DFT results

Compound; Symmetry; Case; Method; Remark; Result
amorphous InGaZnO4 (a-InGaZnO4); -; "O atom (bonded to 1 In, 1 Ga and 2 Zn; 2.97 Å from the defect) at an O vacancy holding one H (charge -1; as H on metal; the missing O was bonded to 3 In and 1 Ga; nearest metals Ga at 1.5 Å, Zn at 1.9 Å, Ga at 2.2 Å, Zn at 3.2 Å and Ga at 3.3 Å)"; LAK on r2SCAN geometries; "such values missed their lab check; a learned potential made the glass; metals trap two of the electrons, and in HSE06 such forms are almost never as stable as charge +1"; quadrupole coupling C_Q of ¹⁷O -2.40 MHz
silicon on Ru sites in the RuAl(110) / N-terminated TiN(111) coincidence interface; -; solute coverage 1 atom per 1.64 nm², 13:21 coincidence cell, 11.3° rotation, TiN strained 1.7% and -1.2%; r2SCAN meta-GGA; "not checked against measurements; an idealized interface, with no sites tried inside the TiN; the host has moments that may be an artifact; may not be fully relaxed"; free-surface segregation energy from a substitutional site in bulk RuAl (negative if bound) (solute on the RuAl fracture surface) -1.51 eV
the gas-phase dissociative electron attachment e⁻ + InCl3(CO) → InCl2(CO)⁻ + Cl; -; -; B2GP-PLYP-D3(BJ)//ωB97X-D3(BJ); not checked against measurements; thermochemical threshold energy at 0 K 0.51 eV
vacancy of S in free-standing monolayer WSSe (Janus 2H); -; -; dielectric-dependent range-separated hybrid r2SCAN; such values missed their lab check; "transition level above valence band (0/-1) 2.21 eV; transition level below conduction band (0/-1) 0.56 eV; transition level relative to the vacuum level (0/-1) -3.91 eV"
polar orthorhombic (Pca21) ZrO2 with Ce on 6.25% of the cation sites; -; (001) film at -1% biaxial strain, one quasi-random Zr30Ce2O64 cell; r2SCAN+rVV10; -; "mean Bader charge of Ce 2.41 e; mean Bader charge of Zr 2.69 e; mean Bader charge of O -1.34 e"
Al3Sc; Pm-3m; jump of one host Al atom into a neighboring Al vacancy, 2.89 Å jump with fractional vector 0.5, 0.5, 0; DFT (PBEsol); not checked against measurements; energy barrier 0.98 eV
a free-standing (111) film of 8 cation layers cut from rhombohedral (R3) HfO2; -; indexed on a 5.1 × 5.1 × 5.1 Å cell, bare, faces named by its polarization as cut; one-shot HSE06 on r2SCAN+rVV10 orbitals and geometries; "not checked against measurements; the film left that phase as it relaxed, and what it became depends on the search"; "excess energy per surface area (mean of both faces, relative to the crystal) 0.712 J/m²; energy relative to the bulk monoclinic (P21/c) phase 333.5 meV per cation"
first transition state in the aqueous cleavage of the Hf-O bond of Hf(OH)3-OAl(OH)2(H2O) (a cluster model of doped or mixed HfO2) by F⁻; -; "3 further explicit waters, etchant at 1 mol/L, a path on which the metal first binds the new group; at this point: Hf-F forms"; B3LYP-D4/C-PCM; -; "Hf-O distance (bond to the leaving group) 2.209 Å; magnitude of the imaginary frequency 118 cm-1; Hf-F distance (forming bond) 2.880 Å; angle between the forming bond and the bond to the leaving group 81 degrees"
La2Pd2Pb; P4/mbm, tetragonal; r²SCAN geometry; DFT (PBEsol); -; "ballistic conductance per area (across the (001) plane) 0.393 ×10¹⁵ S/m²; ballistic conductance per area (across the (100) plane) 0.356 ×10¹⁵ S/m²; ballistic conductance per area (across the (110) plane) 0.367 ×10¹⁵ S/m²; ballistic conductance per area (across the (101) plane) 0.407 ×10¹⁵ S/m²; ballistic conductance per area (across the (111) plane) 0.411 ×10¹⁵ S/m²"
gas-phase dissociative ionization e⁻ + InMeF → InMe⁺ + F + 2 e⁻; -; -; CCSD(T)//ωB97X-D3(BJ); not checked against measurements; thermochemical threshold energy at 0 K 11.03 eV
gaseous Rh(CH3NC(CH3)NCH2)(CO)2; -; -; ωB97M-V//ωB97X-D3(BJ); -; ground-state spin multiplicity 2
zinc-blende aluminum arsenide; -; Ge_Al, +1 charge state, 1 × 10²⁰ defects per cm³, excluding phonon scattering by free carriers; HSE06 (partly with r2SCAN force constants) + T-matrix and Boltzmann transport; "the same calculation in r2SCAN missed its lab check on dopants that give free carriers; the defect's scattering is probably a little low"; "reduction of the lattice thermal conductivity at 300 K 39 %; added thermal resistivity at 300 K 6.3 m K/kW"
biaxially strained (−3.0%) clean Si(001)-(2×1); -; reaction PH3(g) → PH2* + H* (dissociative adsorption) at the two atoms of one dimer (bare Si and bare Si), 2.22 nm² slab cell; transition-state theory on rev-vdW-DF2//r2SCAN+rVV10; r2SCAN+rVV10 missed its lab check on barriers; "log10 of the rate of crossing the barrier in s⁻¹ (from the gas at 1 Torr, per free site, 400 °C) 4.8; log10 of the rate of crossing the barrier in s⁻¹ (from the gas at 1 Torr, per free site, 600 °C) 4.3; log10 of the rate of crossing the barrier in s⁻¹ (from the gas at 1 Torr, per free site, 800 °C) 4.0; log10 of the rate of crossing the barrier in s⁻¹ (from the gas at 1 Torr, per free site, 1000 °C) 3.8; log10 of the rate constant of crossing the barrier in s⁻¹ (from the adsorbed state, 400 °C) 7.5; log10 of the rate constant of crossing the barrier in s⁻¹ (from the adsorbed state, 600 °C) 8.7"
amorphous phase of In-Ga-Zn-O with 1:2:1 cation stoichiometry; -; "Zn atom (bonded to 4 O; 2.47 Å from the defect) at interstitial H (charge -1; as a hydroxyl; nearest metals Ga at 2.4 Å, Zn at 2.5 Å, Zn at 2.5 Å, In at 2.6 Å and Ga at 2.8 Å)"; HSE06 on r2SCAN geometries; "such values missed their lab check; a learned potential made the glass; metals trap two of the electrons, and in HSE06 such forms are almost never as stable as charge +1"; quadrupole coupling C_Q of ⁶⁷Zn -20.8 MHz
amorphous phase of In-Ga-Zn-O with 2:2:1 cation stoichiometry; -; O atom (bonded to 3 In and 1 Zn at 1.96 to 2.19 Å), defect-free quenched configuration #3; r2SCAN with semicore states; "such values missed their lab check; a learned potential made the glass"; quadrupole coupling C_Q of ¹⁷O 2.66 MHz
Ru(0001), with a full layer of H in fcc hollows versus methylated amorphous SiO2 (a model of SiOCH), with 2.8 Si-CH3 and 1.4 OH per nm²; -; "initial uptake of bis(ethylcyclopentadienyl)ruthenium after the inhibitor (dimethylamino)trimethylsilane (100 Pa; a layer with a one-molecule gap in each cell wherever it stays, which leaves SiOCH with none), precursor at 10 Pa"; transition-state theory on r2SCAN+rVV10 (no better than guessing on published processes); "this method missed its lab check on sticking probabilities; first steps on ideal surfaces, not a film's selectivity; one patch of a glass that a learned potential made; the slab may have a lower form; this approach missed its lab check on selectivity; uptake on H-covered Ru may be too high; uptake on SiOCH may be too high"; "log10 of the uptake rate on H-covered Ru over that on SiOCH (250 °C) 6.9; log10 of the uptake rate on H-covered Ru over that on SiOCH (350 °C) 5.0"